Calculated properties

CrIr5 (P4/mmm); PBEsol; stiffness matrix element C33 599.1 GPa; stiffness matrix element C44 259.9 GPa; Poisson's ratio (Voigt–Reuss–Hill average) 0.246; speed of sound (longitudinal, polycrystalline) 5.701 km s⁻¹; polycrystalline transverse sound velocity 3.308 km s⁻¹; ΘD (elastic) 457.8 K
GeIn2STe2 (P3m1); r2SCAN; stiffness matrix element C33 23.92 GPa; stiffness matrix element C44 15.29 GPa; Poisson's ratio (Voigt–Reuss–Hill average) 0.303; speed of sound (longitudinal, polycrystalline) 2.837 km s⁻¹; polycrystalline transverse sound velocity 1.508 km s⁻¹; ΘD (elastic) 166.6 K
Mg2Pd3Sb (P-3m1); PBEsol; stiffness matrix element C33 204.1 GPa; stiffness matrix element C44 29.68 GPa; Poisson's ratio (Voigt–Reuss–Hill average) 0.365; speed of sound (longitudinal, polycrystalline) 4.447 km s⁻¹; polycrystalline transverse sound velocity 2.051 km s⁻¹; ΘD (elastic) 270.9 K
MnPt2O6 (P-31m); r²SCAN+rVV10; stiffness matrix element C33 51.69 GPa; stiffness matrix element C44 20.96 GPa; maximum atom-resolved spin moment 2.961 μB; Poisson's ratio (Voigt–Reuss–Hill average) 0.237
Li2MgSe4Si (I-42m); optB88-vdW; stiffness matrix element C33 46.82 GPa; stiffness matrix element C44 18.58 GPa; maximum zone-centre vibrational frequency of the computational cell 439.5 cm⁻¹; Poisson's ratio (Voigt–Reuss–Hill average) 0.319; speed of sound (longitudinal, polycrystalline) 4.224 km s⁻¹; polycrystalline transverse sound velocity 2.177 km s⁻¹
Al4Co5W (P4/mmm); PBEsol; stiffness matrix element C33 323.2 GPa; stiffness matrix element C44 165.9 GPa; Poisson's ratio (Voigt–Reuss–Hill average) 0.247; speed of sound (longitudinal, polycrystalline) 6.800 km s⁻¹; polycrystalline transverse sound velocity 3.940 km s⁻¹; ΘD (elastic) 576.9 K
SrPd4Si2 (P42/mnm); PBEsol; stiffness matrix element C33 211.1 GPa; stiffness matrix element C44 72.46 GPa; Poisson's ratio (Voigt–Reuss–Hill average) 0.325; speed of sound (longitudinal, polycrystalline) 5.136 km s⁻¹; polycrystalline transverse sound velocity 2.615 km s⁻¹; ΘD (elastic) 342.3 K
GeNiZr (P4/nmm); PBEsol; stiffness matrix element C33 293.5 GPa; stiffness matrix element C44 80.21 GPa; Poisson's ratio (Voigt–Reuss–Hill average) 0.275; speed of sound (longitudinal, polycrystalline) 5.840 km s⁻¹; polycrystalline transverse sound velocity 3.252 km s⁻¹; ΘD (elastic) 432.9 K
C2HfSb2Sc3 (P3m1); PBEsol; stiffness matrix element C33 204.1 GPa; stiffness matrix element C44 65.48 GPa; Poisson's ratio (Voigt–Reuss–Hill average) 0.263; speed of sound (longitudinal, polycrystalline) 5.385 km s⁻¹; polycrystalline transverse sound velocity 3.056 km s⁻¹; ΘD (elastic) 391.1 K
HfTe (P4/nmm); rVV10; stiffness matrix element C33 42.56 GPa; stiffness matrix element C44 23.25 GPa; Poisson's ratio (Voigt–Reuss–Hill average) 0.248
Cu3Fr3Sb2 (R-3m); N12; stiffness matrix element C33 32.05 GPa; stiffness matrix element C44 7.65 GPa; Poisson's ratio (Voigt–Reuss–Hill average) 0.328; speed of sound (longitudinal, polycrystalline) 1.908 km s⁻¹; polycrystalline transverse sound velocity 0.964 km s⁻¹; ΘD (elastic) 97.80 K
AlRh4 (I4/m); PBEsol; stiffness matrix element C33 357.6 GPa; stiffness matrix element C44 157.7 GPa; Poisson's ratio (Voigt–Reuss–Hill average) 0.299